Simulation summary

The reaction Mo(cht)(CO)3 → Mo(cht)(CO)3* (between the inhibitors; Mo(cht)(CO)3 = tricarbonyl(cycloheptatriene)molybdenum) at a full inhibitor layer of bis(dimethylamino)dimethylsilane (bound by SiMe2(NMe2)2 → SiC6H17N2* + ½ H2; 2.0 per nm²) on bare Mo(110) (1.54 nm² cell, gas at 10 Pa) was studied in transition-state theory on optB88-vdW//r2SCAN+rVV10 (remark: not checked against measurements; from a constrained structure, not a true saddle; the inhibitors move aside, over an unknown barrier; the top may be a constrained point on the way into the layer; with estimated vibrations), where its log10 of the rate constant of the reaction from the adsorbed state in s⁻¹ (250 °C) equals 1.5.
Within HSE06, B_Si–C_Si in β-silicon nitride (charge +1, spin 1, about Cs symmetry, nucleus: C with 3 N at 1.37 to 1.39 Å, part of the defect, 2.85 Å from the atom with the most spin) is found to have an isotropic ¹³C hyperfine coupling a of 0.53 MHz, an axial ¹³C hyperfine coupling b (A∥ = a + 2b) of 0.65 MHz, a net spin on the atom (in its Voronoi cell) of 0.003 electrons and a net p spin on the atom (in its PAW sphere) of -0.001 electrons.
Within RPBE//r2SCAN+rVV10, the reaction Ni* + Hacnac(g) → Ni(acnac)* + H* (on O) (acnac = 4-iminopent-2-en-2-olate) at a top Ni atom (originally bonded to 5 O) on clean NiO(100) slab (surface area of 1.38 nm² per cell) (remark: not checked against measurements) is found to have a reaction energy of the ligand's uptake of 0.37 eV.
An O atom (bonded to 2 In and 1 Zn at 1.85 to 2.10 Å) in low-density a-InGaZnO4 (ρ = 5.24 g/cm³) (quenched structure 3, no defects) was studied in LAK on r2SCAN geometries (remark: such values missed their lab check; a learned potential made the glass), where its quadrupole coupling C_Q of ¹⁷O equals 4.26 MHz.
An In atom (bonded to 6 O; 2.50 Å from the defect) at interstitial H (charge -1; as a hydroxyl; nearest metals In at 2.4 Å, In at 2.5 Å, Ga at 2.9 Å, Ga at 2.9 Å and In at 3.1 Å) in amorphous In-Ga-Zn-O (In:Ga:Zn = 4:2:3) was studied in r2SCAN (remark: not checked against measurements; a learned potential made the glass; it may ionize in a larger cell; metals trap two of the electrons, and in HSE06 such forms are almost never as stable as charge +1; includes a lasting rearrangement of the glass; without the cell's charged background, about 0.2 eV higher per unit of positive charge; with the core hole its sign may differ), where its initial-state In 1s binding-energy shift (relative to its element's mean in the defect-free film) equals -0.15 eV and its initial-state In 1s binding-energy shift (relative to the same atom without the defect) equals 0.13 eV.
The reaction O-H* + TiCl4 → O-TiCl3* + HCl (first ligand exchange) on monoclinic HfO2(-111) with hydroxyl coverages of 2.3 OH/nm² (terminal) and 2.3 OH/nm² (bridging) (A = 1.31 nm² per surface cell) was studied in HSE06-D3(BJ)//r2SCAN+rVV10 (remark: not checked against measurements), where its adsorption energy before reaction (negative if bound) equals -2.11 eV, its reaction energy (from the separated reactants to the separated products) equals -2.09 eV, its reaction energy (from the separated reactants to the adsorbed products, before desorption) equals -2.48 eV and its desorption energy of the gaseous product equals 0.40 eV.
Within rev-vdW-DF2, the reaction Al(CH3)2Cl* → Al(CH3)Cl* + CH3* on Ni(111) (remark: it probably has a faster way to split) is found to have a Al-C distance in the transition state (breaking bond) of 2.87 Å, a magnitude of the transition state's imaginary frequency (rigid slab) of 38 cm-1, a net Bader charge on the adsorbate in the transition state of 0.36 e and a zero-point correction to the forward barrier of -0.01 eV.
the reaction SiHN(CH3)2* → N(CH3)2* + SiH* on Si-terminated IrSi(011) (axes b < a < c) was studied in r2SCAN+rVV10//rev-vdW-DF2 (remark: the same calculation in rev-vdW-DF2 missed its lab check), where its activation barrier from the adsorbed reactant equals 0.78 eV.
Within scalar-relativistic PBE0, a pair of neutral Na and Ar atoms in vacuum (CM-frame energies, classical scattering off the repulsive wall of the lowest electronic state found) (remark: not checked against measurements) is found to have a momentum-transfer cross section (at 100 eV) of 2.84 Å², a momentum-transfer cross section (at 300 eV) of 1.45 Å², a momentum-transfer cross section (at 1000 eV) of 0.669 Å² and a momentum-transfer cross section (at 3000 eV) of 0.268 Å².
Within r2SCAN, S at the Mo(110)/TiN(111) coincidence interface with Ti-terminated TiN (on the most open Mo position, 1 solute per 0.98 nm², 14:13 surface-cell ratio, 0.8° in-plane rotation, TiN under 0.2% and -2.7% strain) (remark: not checked against measurements; an idealized interface, with no sites tried inside the TiN) is found to have a segregation energy from a substitutional site in bulk Mo (negative if bound) of -1.46 eV.
Within ωB97M-V//ωB97X-D3(BJ), the gas-phase dissociative electron attachment e⁻ + CH2=C=O → CO + CH2⁻ (parent molecule: ketene) (remark: not checked against measurements) is found to have a thermochemical threshold energy at 0 K of 2.76 eV.
the reaction Al(CH3CH(CH2)CH3)2* + ScCp2Cl* → Al(CH3CH(CH2)CH3)2Cl* + ScCp2* on Al/Sc-terminated Al3Sc(111) was studied in r2SCAN+rVV10//rev-vdW-DF2 (remark: the same calculation in rev-vdW-DF2 missed its lab check), where its activation barrier from the separately adsorbed reactants equals 0.56 eV.
the gas-phase dissociation GaF3(PMe3) → GaF3 + PMe3 was studied in r2SCAN-D4//ωB97X-D3(BJ) (remark: not checked against measurements), where its bond dissociation energy at 0 K equals 1.78 eV.
WF6 on clean Ir(111) (associative (non-dissociative) adsorption at 0.98 nm⁻²) was studied in rev-vdW-DF2 (remark: the same calculation in r2SCAN+rVV10 missed its lab check), where its adsorption energy (negative if bound) equals -0.28 eV.
Within PBEsol, LiSrGe2 (Pnma) (r2SCAN-optimized geometry with lattice parameters b < a < c) is found to have a ballistic conductance per area (across the (001) plane) of 0.121 ×10¹⁵ S/m², a ballistic conductance per area (across the (100) plane) of 0.292 ×10¹⁵ S/m², a ballistic conductance per area (across the (010) plane) of 0.310 ×10¹⁵ S/m², a ballistic conductance per area (across the (110) plane) of 0.293 ×10¹⁵ S/m², a ballistic conductance per area (across the (101) plane) of 0.254 ×10¹⁵ S/m² and a ballistic conductance per area (across the (011) plane) of 0.293 ×10¹⁵ S/m².
the gas-phase ion-pair formation e⁻ + MoO2Cl(OiPr) → MoO2Cl⁻ + OiPr⁺ (rearranged) + e⁻ was studied in B2GP-PLYP-D3(BJ)//ωB97X-D3(BJ) (remark: not checked against measurements; a ground state's spin is unsure), where its thermochemical threshold energy at 0 K equals 7.85 eV.
Within ωB97M-V/SMD//B3LYP-D4, Si(CH3)(OSiH3)3 + H2O → CH4 + Si(OH)(OSiH3)3 (in water) (1 M undissociated species in pure water, implicit solvent only) (remark: checked against only a few measurements) is found to have a Gibbs energy of reaction at 25 °C of -94.9 kJ/mol and an electronic energy of reaction of -84.5 kJ/mol.
Re on Zr's site in free-standing monolayer ZrNCl (β) was studied in HSE06 (remark: depends on the cell's size; such values missed their lab check), where its transition level above valence band (-1/-2) equals 3.44 eV, its transition level below conduction band (-1/-2) equals -0.55 eV and its transition level relative to the vacuum level (-1/-2) equals -3.99 eV.
Within ωB97M-V/SMD//B3LYP-D4, Si-O bond breaking (silylated oxide or low-k film cluster: SiF3-OSi(CH3)3, etching species: OH⁻, solvent: water) (associative pathway, 3 additional explicit waters, etchant concentration 1 mol/L) (remark: this method missed its lab check; the change with temperature is unreliable) is found to have a Gibbs energy barrier at 80 °C (largest rise from the reactants or any minimum reached first) of 77.3 kJ/mol and a log10 of the Eyring rate per bond in s⁻¹ (80 °C, 1 mol/L of etchant) of 1.4.
H2O on the bare Ta-terminated θ-TaN(0001) surface (associative (non-dissociative) adsorption at 1.12 nm⁻²) was studied in r2SCAN+rVV10 (remark: the surface is metastable, as it has a lower form; at best metastable, as a reacted form is lower in r2SCAN+rVV10), where its shortest bond from adsorbate O to surface Ta equals 2.24 Å and its largest change in O-H bond length on adsorption equals 0.011 Å.
gaseous WF5(OiPr) was studied in PBE0-D3(BJ), where its dipole moment equals 5.51 D, its HOMO energy equals -9.95 eV, its calculated HOMO-LUMO gap equals 6.47 eV, its zero-point energy equals 290.4 kJ/mol, its standard entropy at 298 K equals 477 J/(mol K) and its harmonic wavenumber of the strongest infrared band equals 684 cm-1.
Within PBEsol, P-doped wurtzite AlN (2.08% anion substitution) (Al48PN47 cell at its equilibrium lattice parameters) (remark: not checked against measurements) is found to have a lattice constant a of 3.128 Å and a lattice constant c of 5.009 Å.
Within HSE06 ΔSCF on r2SCAN geometries, a hydroxyl's O at an O vacancy holding two H (charge +2) in amorphous indium-zinc oxide (1:3 In:Zn) (remark: a learned potential made the glass; without the cell's charged background, about 0.2 eV higher per unit of positive charge) is found to have a core-level O 1s binding-energy shift (relative to its element's mean in the defect-free film, mean over 4 sites) of 1.51 eV, a core-level O 1s binding-energy shift (relative to its element's mean in the defect-free film, lowest of 4 sites) of 1.34 eV and a core-level O 1s binding-energy shift (relative to its element's mean in the defect-free film, highest of 4 sites) of 1.60 eV.
Within ωB97M-V/C-PCM//B3LYP-D4, W–O bond cleavage in WO2(OH)-OWO2OH (a cluster model of WO3) by HBr in aqueous solution (3 extra explicit H2O, [preassociated etchant] = 1 M, via initial coordination of the entering group to the metal) (remark: this method missed its lab check; the metal has fewer neighbors than in many solids, so may react far more easily than its film; the metal may hold too few waters; ωB97M-V's barriers on metals are below measured ones; forms with a further bridge, which can be much lower, were left out) is found to have a Gibbs energy barrier at 25 °C (largest rise from the reactants or any minimum reached first) of 44.6 kJ/mol and a log10 of the Eyring rate per bond in s⁻¹ (25 °C, 1 mol/L of preassociated etchant) of 5.0.
Within r2SCAN+rVV10//rev-vdW-DF2, NH2 adsorbed on Si/Ti-terminated C54-TiSi2(131) (axes a < b < c) (remark: the same calculation in rev-vdW-DF2 missed its lab check) is found to have a formation energy (against NH3(g) and H2(g)) of -1.17 eV.
Within r2SCAN, a Ge dangling bond (backed by two Ge and one O) with P in place of the Ge near the interface of SiO2 on Ge(001) (d_int = 0.6 Å (in Ge, from interface #1)) (remark: one site in one model; one charge is only metastable; the same calculation in HSE06 missed its lab check) is found to have a transition level above valence band of Ge (+2/0) of -1.22 eV.
Within scalar-relativistic LDA, a pair of neutral Ta and W atoms in vacuum (head-on impact, CM-frame energies, lowest electronic state obtained) (remark: not checked against measurements) is found to have a distance of closest approach (at 300 eV) of 0.969 Å, a distance of closest approach (at 1000 eV) of 0.752 Å and a distance of closest approach (at 3000 eV) of 0.574 Å.
A C atom (in C4H10Ga; bonded to 2 H, C and Ga; one of 2 alike) of reacted GaEt3 (split into C4H10Ga (on Si) and C2H5 (on Si)) on clean Si(100)-p(2×2) with buckled dimers (adsorbed at an areal density of 0.85/nm²) was studied in PBEsol ΔSCF on r2SCAN+rVV10 geometries (remark: its lab check passed, but had no case like this; other products may be lower), where its core-level C 1s binding energy (from the vacuum level of the adsorbate-free surface, calibrated to one measured line) equals 288.81 eV.
A Zn atom (bonded to 4 O at 1.96 to 2.07 Å) in amorphous In-Ga-Zn oxide (In:Ga:Zn = 5:1:3) (defect-free, quenched sample 3) was studied in r2SCAN (remark: such values missed their lab check; a learned potential made the glass), where its quadrupole coupling C_Q of ⁶⁷Zn equals 11.5 MHz and its field-gradient asymmetry η equals 0.84.
One CO2 molecule in amorphous SiO2 network averaging 1/6 OH group per Si atom (model stoichiometry Si36O75H6) (static structure, most stable location in one simulation box, center-to-nearest-atom distance in undisturbed glass: 3.02 Å, shortest O···O contact: 2.83 Å) was studied in r2SCAN+rVV10 (remark: the glass is a bond-switching model), where its harmonic wavenumber of the guest with the glass held still (7th highest mode) equals 90 cm-1, its harmonic wavenumber of the guest with the glass held still (8th highest mode) equals 90 cm-1 and its harmonic wavenumber of the guest with the glass held still (9th highest mode) equals 60 cm-1.
Within CCSD(T)//ωB97X-D3(BJ), the gas-phase ion-pair formation e⁻ + tmeda → (CH3)2NCHCH2N(CH3)2⁺ + H⁻ + e⁻ (parent molecule: tetramethylethylenediamine) (remark: not checked against measurements) is found to have a thermochemical threshold energy at 0 K of 8.18 eV.
V_O–2H complex near the interface of a-Al2O3 on a-SiO2 (1.2 Å into the a-Al2O3 from interface 1) was studied in HSE06 (remark: one site in one model; a nearby site is lower; a lower state of another sort isn't counted; includes a wider rearrangement of the stack; a lower structure may be missing; the passivant doesn't stay bonded at the defect; an unsure charge correction; not checked against measurements), where its binding energy (positive if bound) relative to 2 separate atoms of interstitial H 2.1 Å into the amorphous Al2O3 (Fermi level at the VBM of amorphous Al2O3) equals 0.53 eV.